First-principles data

compound  symmetry  functional  result
post-perovskite NaCoF$_3$  -  r2SCAN  magnetic moment per atom 0.60 μ_B/atom
monoclinic Ti$_3$MoCo$_2$SiGe$_2$  Pm  SevenNet-0 (machine-learned potential)  ΔH$_f$ -0.68 eV/atom